DFT results

| Crystal | Symmetry | Case | Theory | Remark | Result |
|---|---|---|---|---|---|
| Pd7SnGe2 | I4/mmm | (100) surface, 4.0 Å film | HSE06 | doubtful | mean density of states in a window of roughly ±0.2 eV centred on EF 0.286 states/eV per atom |
| intermetallic CaCo2Sn2 | I4/mmm, tetragonal | - | WC | - | mean density of states in a window of roughly ±0.2 eV centred on EF 0.668 states/eV per atom |
| TiMnRhCo | F-43m | (110) surface, 8.4 Å film | PBEsol | - | mean density of states in a window of roughly ±0.2 eV centred on EF 0.710 states/eV per atom; spin polarization around the Fermi energy -3.34 %; maximum site-projected spin moment 3.517 μB |
| intermetallic CoNi5 (11-20) surface | P-6m2, hexagonal | t_film = 3.7 Å | PBEsol | - | mean density of states in a window of roughly ±0.2 eV centred on EF 1.707 states/eV per atom; spin polarization around the Fermi energy -74.91 %; maximum site-projected spin moment 1.979 μB |